Crystal, Space group, Case, Functional, Remark, Result
AgBiF6Tl, Cmmm, -, hybrid DFT (HSE06), -, calculated minimum direct band gap 2.87 eV; calculated SOC-corrected band gap 2.59 eV
HfPt6Sc, R-3m, -, the RPA on formation and cohesion (on r2SCAN's orbitals), -, ACFDT-RPA formation energy -1.10 eV per atom; cohesive energy E_coh from ACFDT-RPA 6.57 eV per atom
Mo2O5Si, R-3, -, DFT (r2SCAN), -, total magnetic moment per atom 0.00 μ_B/atom
AsCdCsK3P, R3m, -, DFT (r2SCAN), -, bulk modulus B_0 16 GPa
(111)-oriented H6K2MnV surface, Fm-3m, -, r2SCAN+rVV10, -, γ_surf 1.00 J m⁻²
B2Os9Re9, P-6m2, -, DFT (r2SCAN), -, total magnetic moment per atom 0.00 μ_B/atom
N4WZr2, P-1, -, hybrid DFT (HSE06), -, mean atomic volume 12.4 Å³/atom
FeY, Pnma, -, DFT (PBEsol), -, ρ 6.07 g cm⁻³; decomposition energy ΔE_d (compound minus competing phases) 36 meV atom⁻¹; N(E_F) 0.89 per eV per atom
CaCdO3TeV, P1, -, DFT (r2SCAN), -, mean atomic volume 20.6 Å³/atom
Ca2H8RuSr, P-3m1, -, DFT (r2SCAN), the crystal is unstable, decomposition energy per H2 released 1.17 eV per molecule
Cu3Ge4MgO12, Pmma, "double counting: following, bands: r2scan, kelvin: 600", "r2SCAN+DMFT at 600 K, paramagnetic", -, "max. long-lived local moment m_z (DMFT, PM phase) 0.87 μ_B; largest instantaneous local magnetic moment along one axis from DMFT 0.94 μ_B"
As2BaGe6In2, P-3m1, -, DFT (r2SCAN), -, total magnetic moment per atom 0.00 μ_B/atom